DFT results

At the HSE06 + spin-orbit coupling level, electrons in CaMgGe (P6̄2m) shows an absolute Seebeck coefficient S(T = 900 K) at doping level N = 1e+18 cm⁻³ of -140 uV/K, an absolute Seebeck coefficient S(T = 900 K) at doping level N = 1e+19 cm⁻³ of -258 uV/K, an absolute Seebeck coefficient S(T = 900 K) at doping level N = 1e+20 cm⁻³ of -210 uV/K and an absolute Seebeck coefficient S(T = 900 K) at doping level N = 1e+21 cm⁻³ of -115 uV/K.
At the r2SCAN + spin-orbit coupling level, holes in Ba₂Ga₂SiO₇ (P2₁) (remark: The holes are so heavy that they may hop rather than move in bands, which the calculation assumes) shows an absolute Seebeck coefficient S(T = 900 K) at doping level N = 1e+18 cm⁻³ of 785 uV/K, an absolute Seebeck coefficient S(T = 900 K) at doping level N = 1e+19 cm⁻³ of 587 uV/K, an absolute Seebeck coefficient S(T = 900 K) at doping level N = 1e+20 cm⁻³ of 388 uV/K and an absolute Seebeck coefficient S(T = 900 K) at doping level N = 1e+21 cm⁻³ of 183 uV/K.
According to r2SCAN + spin-orbit coupling, holes in Na₆Be₈O₁₁ (P1̄) has an absolute Seebeck coefficient S(T = 900 K) at doping level N = 1e+18 cm⁻³ of 826 uV/K, an absolute Seebeck coefficient S(T = 900 K) at doping level N = 1e+19 cm⁻³ of 628 uV/K, an absolute Seebeck coefficient S(T = 900 K) at doping level N = 1e+20 cm⁻³ of 430 uV/K and an absolute Seebeck coefficient S(T = 900 K) at doping level N = 1e+21 cm⁻³ of 231 uV/K.
At the HSE06 + spin-orbit coupling level, electrons in tellurium dioxide (TeO₂) (P1̄) shows an absolute Seebeck coefficient S(T = 900 K) at doping level N = 1e+18 cm⁻³ of -723 uV/K, an absolute Seebeck coefficient S(T = 900 K) at doping level N = 1e+19 cm⁻³ of -525 uV/K, an absolute Seebeck coefficient S(T = 900 K) at doping level N = 1e+20 cm⁻³ of -329 uV/K and an absolute Seebeck coefficient S(T = 900 K) at doping level N = 1e+21 cm⁻³ of -146 uV/K.
According to HSE06 + spin-orbit coupling, holes in Zr₂Pd₂InSb (I4̄2d) has an absolute Seebeck coefficient S(T = 900 K) at doping level N = 1e+18 cm⁻³ of -145 uV/K, an absolute Seebeck coefficient S(T = 900 K) at doping level N = 1e+19 cm⁻³ of 204 uV/K, an absolute Seebeck coefficient S(T = 900 K) at doping level N = 1e+20 cm⁻³ of 344 uV/K and an absolute Seebeck coefficient S(T = 900 K) at doping level N = 1e+21 cm⁻³ of 166 uV/K.
According to r2SCAN + spin-orbit coupling, holes in PrBi₂O₄Cl (P4/mmm) has an absolute Seebeck coefficient S(T = 900 K) at doping level N = 1e+18 cm⁻³ of 776 uV/K, an absolute Seebeck coefficient S(T = 900 K) at doping level N = 1e+19 cm⁻³ of 579 uV/K, an absolute Seebeck coefficient S(T = 900 K) at doping level N = 1e+20 cm⁻³ of 382 uV/K and an absolute Seebeck coefficient S(T = 900 K) at doping level N = 1e+21 cm⁻³ of 196 uV/K.
At the HSE06 + spin-orbit coupling level, electrons in Ba₂TiS₄ (Pnma) shows an absolute Seebeck coefficient S(T = 900 K) at doping level N = 1e+18 cm⁻³ of -645 uV/K, an absolute Seebeck coefficient S(T = 900 K) at doping level N = 1e+19 cm⁻³ of -448 uV/K, an absolute Seebeck coefficient S(T = 900 K) at doping level N = 1e+20 cm⁻³ of -259 uV/K and an absolute Seebeck coefficient S(T = 900 K) at doping level N = 1e+21 cm⁻³ of -116 uV/K.
At the HSE06 + spin-orbit coupling level, holes in Ba₂Ag₂HfSe₅ (C2/m) shows an absolute Seebeck coefficient S(T = 900 K) at doping level N = 1e+18 cm⁻³ of 448 uV/K, an absolute Seebeck coefficient S(T = 900 K) at doping level N = 1e+19 cm⁻³ of 362 uV/K, an absolute Seebeck coefficient S(T = 900 K) at doping level N = 1e+20 cm⁻³ of 187 uV/K and an absolute Seebeck coefficient S(T = 900 K) at doping level N = 1e+21 cm⁻³ of 86 uV/K.
According to r2SCAN + spin-orbit coupling, electrons in copper cadmium germanium selenide (Cu₂CdGeSe₄) (Pc) (remark: The undoped crystal's own electrons and holes change the coefficient by 10 μV/K or more up to 10¹⁸ per cm³ at 600 K and up to 10¹⁹ at 900 K, and the second set's often at heavier doping and lower temperature too. Those values hang on the gap, and on giving electrons and holes the same relaxation time. r2SCAN usually makes a gap too narrow. HSE06 gives these bands a gap of 0.85 eV) has an absolute Seebeck coefficient S(T = 900 K) at doping level N = 1e+18 cm⁻³ of -127 uV/K, an absolute Seebeck coefficient S(T = 900 K) at doping level N = 1e+19 cm⁻³ of -141 uV/K and an absolute Seebeck coefficient S(T = 900 K) at doping level N = 1e+20 cm⁻³ of -121 uV/K.
According to HSE06 + spin-orbit coupling, holes in Bi₂TeI (R3̄m) has an absolute Seebeck coefficient S(T = 900 K) at doping level N = 1e+18 cm⁻³ of 11 uV/K, an absolute Seebeck coefficient S(T = 900 K) at doping level N = 1e+19 cm⁻³ of 12 uV/K, an absolute Seebeck coefficient S(T = 900 K) at doping level N = 1e+20 cm⁻³ of 25 uV/K and an absolute Seebeck coefficient S(T = 900 K) at doping level N = 1e+21 cm⁻³ of 33 uV/K.
According to HSE06 + spin-orbit coupling, electrons in InSbSe3 (Cmc21) has an absolute Seebeck coefficient S(T = 900 K) at doping level N = 1e+18 cm⁻³ of -217 uV/K, an absolute Seebeck coefficient S(T = 900 K) at doping level N = 1e+19 cm⁻³ of -324 uV/K, an absolute Seebeck coefficient S(T = 900 K) at doping level N = 1e+20 cm⁻³ of -170 uV/K and an absolute Seebeck coefficient S(T = 900 K) at doping level N = 1e+21 cm⁻³ of -97 uV/K.
At the HSE06 + spin-orbit coupling level, holes in lead sulfide (PbS) (Cmcm) shows an absolute Seebeck coefficient S(T = 900 K) at doping level N = 1e+18 cm⁻³ of 635 uV/K, an absolute Seebeck coefficient S(T = 900 K) at doping level N = 1e+19 cm⁻³ of 439 uV/K, an absolute Seebeck coefficient S(T = 900 K) at doping level N = 1e+20 cm⁻³ of 254 uV/K and an absolute Seebeck coefficient S(T = 900 K) at doping level N = 1e+21 cm⁻³ of 116 uV/K.
According to r2SCAN + spin-orbit coupling, holes in TmIr3B2 (P6/mmm) (remark: The undoped crystal's own electrons and holes change the coefficient by 10 μV/K or more up to 10²¹ per cm³ at 300 K, up to 10²¹ at 600 K and up to 10²¹ at 900 K, and the second set's often at heavier doping and lower temperature too. Those values, of which some even have their sign reversed, hang on the overlap, and on giving electrons and holes the same relaxation time. r2SCAN can close a real gap. In the DFT code and without spin-orbit coupling, HSE06 gives these bands no gap) has an absolute Seebeck coefficient S(T = 900 K) at doping level N = 1e+18 cm⁻³ of -29 uV/K, an absolute Seebeck coefficient S(T = 900 K) at doping level N = 1e+19 cm⁻³ of -29 uV/K, an absolute Seebeck coefficient S(T = 900 K) at doping level N = 1e+20 cm⁻³ of -29 uV/K and an absolute Seebeck coefficient S(T = 900 K) at doping level N = 1e+21 cm⁻³ of -29 uV/K.
According to r2SCAN + spin-orbit coupling, holes in glaserite-type K₃ScV₂O₈ has an absolute Seebeck coefficient S(T = 900 K) at doping level N = 1e+18 cm⁻³ of 852 uV/K, an absolute Seebeck coefficient S(T = 900 K) at doping level N = 1e+19 cm⁻³ of 653 uV/K, an absolute Seebeck coefficient S(T = 900 K) at doping level N = 1e+20 cm⁻³ of 455 uV/K and an absolute Seebeck coefficient S(T = 900 K) at doping level N = 1e+21 cm⁻³ of 257 uV/K.
According to r2SCAN + spin-orbit coupling, electrons in niobium titanium phosphate (TiNb(PO₄)₃) (R3c) (remark: The electrons are so heavy that they may hop rather than move in bands, which the calculation assumes) has an absolute Seebeck coefficient S(T = 900 K) at doping level N = 1e+18 cm⁻³ of -845 uV/K, an absolute Seebeck coefficient S(T = 900 K) at doping level N = 1e+19 cm⁻³ of -647 uV/K, an absolute Seebeck coefficient S(T = 900 K) at doping level N = 1e+20 cm⁻³ of -449 uV/K and an absolute Seebeck coefficient S(T = 900 K) at doping level N = 1e+21 cm⁻³ of -251 uV/K.
According to HSE06 + spin-orbit coupling, holes in SrLa₂O₄ (Cmcm) has an absolute Seebeck coefficient S(T = 900 K) at doping level N = 1e+18 cm⁻³ of 821 uV/K, an absolute Seebeck coefficient S(T = 900 K) at doping level N = 1e+19 cm⁻³ of 623 uV/K, an absolute Seebeck coefficient S(T = 900 K) at doping level N = 1e+20 cm⁻³ of 424 uV/K and an absolute Seebeck coefficient S(T = 900 K) at doping level N = 1e+21 cm⁻³ of 224 uV/K.